DFT results

YLuH2O2S2 [Pm, No. 6]; HSE06+BSE; optical reflectivity at a wavelength of 589 nm 15.85 %; n(589 nm) 2.323
Y2Pt3Pd3 [Pmmm, No. 47], in the unit cell of Sc2Pt3Pd3; PBEsol; optical reflectivity at a wavelength of 589 nm 45.41 %; n(589 nm) 4.468; 589 nm extinction coefficient 1.685; n(193 nm) 1.264; 193 nm extinction coefficient 2.251